First-principles data

compound	symmetry	method	DOS within ~0.2 eV of EF [states/eV per atom]	spin polarisation in the vicinity of the Fermi level [%]	largest on-site spin moment [Bohr magnetons]
MgVCl6	#148	DFT (r2SCAN)	0.547	100	1.188